Calculated properties

Formula & Symmetry & Functional & Result \\
\hline
α-copper(II) pyrovanadate & - & r²SCAN+U & maximum altermagnetic splitting ΔE$_{max}$ 0.12 eV; average AM spin splitting 0.018 eV; E(lowest non-altermagnetic order) − E(lowest altermagnetic order) 2.2 meV per magnetic atom \\
CuNi2O3 & Ama2 & r²SCAN+U & maximum altermagnetic splitting ΔE$_{max}$ 0.46 eV; average AM spin splitting 0.089 eV; E(lowest non-altermagnetic order) − E(lowest altermagnetic order) 0.9 meV per magnetic atom \\
CuBeO$_2$ & P4$_2$/mmc & r²SCAN+U & maximum altermagnetic splitting ΔE$_{max}$ 0.86 eV; average AM spin splitting 0.238 eV; E(lowest non-altermagnetic order) − E(lowest altermagnetic order) 2.4 meV per magnetic atom \\
Rh2O3(II)-type iron sesquioxide & Pbcn & r²SCAN & maximum altermagnetic splitting ΔE$_{max}$ 0.28 eV; average AM spin splitting 0.048 eV; E(lowest non-altermagnetic order) − E(lowest altermagnetic order) 63.2 meV per magnetic atom \\
Cm$_2$ZrO$_5$ & C2/c & r²SCAN & maximum altermagnetic splitting ΔE$_{max}$ 0.14 eV; average AM spin splitting 0.024 eV; E(lowest non-altermagnetic order) − E(lowest altermagnetic order) 0.3 meV per magnetic atom \\
ferrous oxide & P2 & r²SCAN+U & maximum altermagnetic splitting ΔE$_{max}$ 0.35 eV; average AM spin splitting 0.070 eV; E(lowest non-altermagnetic order) − E(lowest altermagnetic order) 6.5 meV per magnetic atom \\
TiTcO$_4$ & I4$_1$md & r²SCAN & maximum altermagnetic splitting ΔE$_{max}$ 0.63 eV; average AM spin splitting 0.138 eV; E(lowest non-altermagnetic order) − E(lowest altermagnetic order) 3.9 meV per magnetic atom \\
V$_2$MoO$_4$ & Cc & r²SCAN+U & maximum altermagnetic splitting ΔE$_{max}$ 0.29 eV; average AM spin splitting 0.042 eV; E(lowest non-altermagnetic order) − E(lowest altermagnetic order) 2.9 meV per magnetic atom \\
Cs$_3$Mn$_3$InAsF$_9$ & I$\bar{4}$2m & r²SCAN & maximum altermagnetic splitting ΔE$_{max}$ 0.49 eV; average AM spin splitting 0.146 eV; E(lowest non-altermagnetic order) − E(lowest altermagnetic order) 0.7 meV per magnetic atom \\
Mn$_2$VO$_5$ & C2/c & r²SCAN+U & maximum altermagnetic splitting ΔE$_{max}$ 0.27 eV; average AM spin splitting 0.080 eV; E(lowest non-altermagnetic order) − E(lowest altermagnetic order) 3.4 meV per magnetic atom \\
KMgMnF$_6$ & Cccm & r²SCAN+U & maximum altermagnetic splitting ΔE$_{max}$ 0.67 eV; average AM spin splitting 0.065 eV; E(lowest non-altermagnetic order) − E(lowest altermagnetic order) 1.5 meV per magnetic atom \\
VMoSiO5 & C2/c & r²SCAN+U & maximum altermagnetic splitting ΔE$_{max}$ 0.48 eV; average AM spin splitting 0.064 eV; E(lowest non-altermagnetic order) − E(lowest altermagnetic order) 3.3 meV per magnetic atom \\
CuAlO(AsO$_4$) & Pnma & r²SCAN+U & maximum altermagnetic splitting ΔE$_{max}$ 0.09 eV; average AM spin splitting 0.012 eV; E(lowest non-altermagnetic order) − E(lowest altermagnetic order) 0.5 meV per magnetic atom \\
Sr2Pb2MnFeTaWO12 & Cc & r²SCAN & maximum altermagnetic splitting ΔE$_{max}$ 0.30 eV; average AM spin splitting 0.077 eV; E(lowest non-altermagnetic order) − E(lowest altermagnetic order) 19.3 meV per magnetic atom \\
TlCu$_3$O$_6$ & Cmmm & r²SCAN+U & maximum altermagnetic splitting ΔE$_{max}$ 0.38 eV; average AM spin splitting 0.059 eV; E(lowest non-altermagnetic order) − E(lowest altermagnetic order) 14.5 meV per magnetic atom \\
LaFe$_2$SbO$_6$ & Cmc2$_1$ & r²SCAN+U & maximum altermagnetic splitting ΔE$_{max}$ 0.10 eV; average AM spin splitting 0.017 eV; E(lowest non-altermagnetic order) − E(lowest altermagnetic order) 26.4 meV per magnetic atom \\
Fe$_2$O(PO$_4$) & P4$_1$22 & r²SCAN+U & maximum altermagnetic splitting ΔE$_{max}$ 0.62 eV; average AM spin splitting 0.219 eV; E(lowest non-altermagnetic order) − E(lowest altermagnetic order) 26.0 meV per magnetic atom \\
CeCoInCl$_6$ & Pc & r²SCAN+U & maximum altermagnetic splitting ΔE$_{max}$ 0.10 eV; average AM spin splitting 0.024 eV; E(lowest non-altermagnetic order) − E(lowest altermagnetic order) 0.7 meV per magnetic atom \\
CuFeO(AsO$_4$) & C2/c & r²SCAN & maximum altermagnetic splitting ΔE$_{max}$ 0.33 eV; average AM spin splitting 0.063 eV; E(lowest non-altermagnetic order) − E(lowest altermagnetic order) 20.9 meV per magnetic atom \\
Li3YMn2Zr2N6 & Cm, No. 8 & r²SCAN & maximum altermagnetic splitting ΔE$_{max}$ 0.24 eV; average AM spin splitting 0.063 eV; E(lowest non-altermagnetic order) − E(lowest altermagnetic order) 18.1 meV per magnetic atom \\
ordered MnTe$_{0.5}$Se$_{0.5}$ & P$\bar{6}$m2 & r²SCAN & maximum altermagnetic splitting ΔE$_{max}$ 1.18 eV; average AM spin splitting 0.240 eV; E(lowest non-altermagnetic order) − E(lowest altermagnetic order) 44.6 meV per magnetic atom \\
BiRuO4 & C2/c & r²SCAN & maximum altermagnetic splitting ΔE$_{max}$ 0.52 eV; average AM spin splitting 0.106 eV; E(lowest non-altermagnetic order) − E(lowest altermagnetic order) 20.6 meV per magnetic atom \\
BeMn$_2$TeF$_4$ & P$\bar{4}$ & r²SCAN+U & maximum altermagnetic splitting ΔE$_{max}$ 0.95 eV; average AM spin splitting 0.390 eV; E(lowest non-altermagnetic order) − E(lowest altermagnetic order) -0.1 meV per magnetic atom \\
NiAs$_2$O$_4$ & P4$_2$/mbc & r²SCAN+U & maximum altermagnetic splitting ΔE$_{max}$ 0.16 eV; average AM spin splitting 0.024 eV; E(lowest non-altermagnetic order) − E(lowest altermagnetic order) 3.0 meV per magnetic atom \\
PbCuO2 & Imma & r²SCAN & maximum altermagnetic splitting ΔE$_{max}$ 0.21 eV; average AM spin splitting 0.040 eV; E(lowest non-altermagnetic order) − E(lowest altermagnetic order) 13.9 meV per magnetic atom \\
LaCuO3 & R-3c & r²SCAN+U & maximum altermagnetic splitting ΔE$_{max}$ 0.17 eV; average AM spin splitting 0.031 eV; E(lowest non-altermagnetic order) − E(lowest altermagnetic order) 130.0 meV per magnetic atom \\
t-lithium iron dioxide & Pna2$_1$ & r²SCAN+U & maximum altermagnetic splitting ΔE$_{max}$ 0.18 eV; average AM spin splitting 0.019 eV; E(lowest non-altermagnetic order) − E(lowest altermagnetic order) 49.2 meV per magnetic atom \\
Fe$_2$VO$_5$ & C2/c & r²SCAN+U & maximum altermagnetic splitting ΔE$_{max}$ 0.46 eV; E(lowest non-altermagnetic order) − E(lowest altermagnetic order) 18.4 meV per magnetic atom \\
InOsO$_4$ & P2$_1$/c & r²SCAN & maximum altermagnetic splitting ΔE$_{max}$ 0.44 eV; average AM spin splitting 0.068 eV; E(lowest non-altermagnetic order) − E(lowest altermagnetic order) 1.7 meV per magnetic atom \\
SrFe$_2$O$_4$ & P2$_1$ & r²SCAN+U & maximum altermagnetic splitting ΔE$_{max}$ 0.11 eV; average AM spin splitting 0.015 eV; E(lowest non-altermagnetic order) − E(lowest altermagnetic order) 33.1 meV per magnetic atom \\
FeVO$_3$ & R3c & r²SCAN+U & maximum altermagnetic splitting ΔE$_{max}$ 0.15 eV; average AM spin splitting 0.040 eV; E(lowest non-altermagnetic order) − E(lowest altermagnetic order) 21.6 meV per magnetic atom \\
Sr$_2$V$_2$O$_5$ & Pnma & r²SCAN+U & maximum altermagnetic splitting ΔE$_{max}$ 0.02 eV; average AM spin splitting 0.001 eV; E(lowest non-altermagnetic order) − E(lowest altermagnetic order) 0.0 meV per magnetic atom \\